monoclinic Ac$_{2}$MgHfSe$_{6}$ (P2$_{1}$/c, #14), (11$\bar{2}$) facet by r2SCAN+rVV10 -> E$_{vac}$ − E$_{VBM}$ 5.78 eV
monoclinic Zr$_{3}$GeO$_{7}$ (C2/c, #15), (100) facet by DFT (r2SCAN) -> E$_{vac}$ − E$_{VBM}$ 6.44 eV